First-principles data

ωB97M-V/SMD//B3LYP-D4 with 12 explicit outer waters run on neutral complex [Co(C4H5NO4)(H2O)3] in water, octahedral, quartet, ligand bound by 1 amine N and 2 carboxyl O; ligand, in any protonation state: L-aspartate finished: combined IAO charge of all outer-sphere H2O molecules = 0.05 e
transition-state theory with Eckart tunneling on ωB97M-V//ωB97X-D3(BJ) run on gas-phase reaction of RhCl3 with CH3CH2I giving the oxidative-addition product Rh(C2H5)Cl3I (remark: this method missed its lab check on rates; a ground state's spin is unsure; needs a change of spin, so may be far slower; another path, which needs no crossing of spins, may set the rate; may be far slower at low pressure; backside and radical paths weren't searched) finished: log10(k∞/cm³ molecule⁻¹ s⁻¹) at 100 °C on the triplet surface = -20.4, log10(k∞/cm³ molecule⁻¹ s⁻¹) at 200 °C on the triplet surface = -19.1, log10(k∞/cm³ molecule⁻¹ s⁻¹) at 300 °C on the triplet surface = -18.2, log10(k∞/cm³ molecule⁻¹ s⁻¹) at 400 °C on the triplet surface = -17.5
DD-PBE0 on HSE06 geometries run on GaN, Ga-site B adjacent to N-site P, charge +1, spin 1/2, about Cs symmetry, nucleus: Ga with 3 N at 1.92 to 1.93 Å and 1 P at 2.25 Å, 2.25 Å from the atom with the most spin, mean of 2 alike (remark: this charge is never the stable one; the isotropic part lacks core polarization) finished: A_iso(⁶⁹Ga) = -36.3 MHz, anisotropic part (A∥ − a_iso)/2 of the ⁶⁹Ga hyperfine interaction = 4.00 MHz
r²SCAN on HSE06 geometries run on tetragonal SrTiO3 (space group I4/mcm), Co on Ti's site, charge +1, spin 1, about C1 symmetry, nucleus: Ti with 6 O at 1.84 to 2.11 Å, 3.96 Å from the atom with the most spin (remark: not checked against measurements; a lower, rearranged state exists; some of the distortion may be the host's own) finished: e²qQ/h of ⁴⁷Ti = 14.8 MHz